8-formula-unit CaTiO3 perovskite supercell with 4 Na substituted for Ca and 4 Ta for Ti, single quasirandom supercell with P1 symmetry at zero stress, pseudocubic axes a, b, c from shortest to longest; r²SCAN+rVV10 (remark: not checked against measurements; the perovskite cell's tilts and polarity may come from its cation order); ⟨B–X–B⟩ angle (B = octahedral cation, X = bridging anion) 154.6 deg; maximum deviation of the cell angles from 90° 1.0 deg
perovskite (CaTiO3)_8 cell with 1 Ca missing and W occupying 1 of the Ti positions, zero-stress geometry in P1, lowest-energy atomic arrangement found, axes chosen so that apc ≤ bpc ≤ cpc; DFT (LDA) (remark: not checked against measurements; the perovskite cell's tilts and polarity may come from its cation order); ⟨B–X–B⟩ angle (B = octahedral cation, X = bridging anion) 154.1 deg; maximum deviation of the cell angles from 90° 1.3 deg